amorphous In-Zn oxide (In:Zn = 2:1), Zn atom (bonded to 4 O; 3.50 Å from the defect) at an O vacancy (charge 0; the missing O was bonded to 3 In; nearest metals In at 1.9 Å, In at 2.0 Å, In at 2.5 Å, Zn at 3.0 Å and Zn at 3.1 Å) by DFT-r2SCAN (remark: such values missed their lab check; a learned potential made the glass) -> ⁶⁷Zn quadrupole coupling C_Q (eQV_zz/h) -16.6 MHz, EFG asymmetry parameter η 0.45
amorphous indium gallium zinc oxide with an atomic ratio of In:Ga:Zn = 2:1:3, Zn atom (bonded to 4 O; 2.87 Å from the defect) at an O vacancy holding one H (charge -1; as H on metal; the missing O was bonded to 2 In and 2 Zn; nearest metals Zn at 1.5 Å, In at 1.7 Å, Zn at 2.1 Å, In at 2.5 Å and In at 3.5 Å) by HSE06 on r2SCAN geometries (remark: such values missed their lab check; a learned potential made the glass; it may ionize in a larger cell; metals trap two of the electrons, and in HSE06 such forms are almost never as stable as charge +1) -> ⁶⁷Zn quadrupole coupling C_Q (eQV_zz/h) -19.4 MHz
amorphous In-Zn oxide (In:Zn = 1:3), Zn atom (bonded to 4 O; 2.46 Å from the defect) at an O vacancy with one H 3.0 Å away (charge -1; as H on metal; the missing O was bonded to 1 In and 3 Zn; the metals nearest to the vacant site are Zn at 1.4 Å, Zn at 1.5 Å, In at 2.1 Å, Zn at 2.5 Å and Zn at 3.2 Å) by HSE06 on r2SCAN geometries (remark: such values missed their lab check; a learned potential made the glass; it may ionize in a larger cell; metals trap two of the electrons, and in HSE06 such forms are almost never as stable as charge +1; the sign means little, as η is near 1) -> ⁶⁷Zn quadrupole coupling C_Q (eQV_zz/h) -25.0 MHz
amorphous oxide of Ga and Zn in the atomic ratio 1:2, Zn atom (bonded to 4 O at 1.90 to 2.07 Å), pristine, quenched model 4 by DFT-r2SCAN (remark: such values missed their lab check; a learned potential made the glass) -> ⁶⁷Zn quadrupole coupling C_Q (eQV_zz/h) 31.8 MHz, EFG asymmetry parameter η 0.23